Calculated properties

formula & functional & N(E) within ~0.4 eV of E$_F$ [states/eV per atom] & maximum phonon frequency at Γ (simulation cell) [1/cm] \\
\hline
ε-hafnium dihydride & r2SCAN meta-GGA & 0.179 & 1418 \\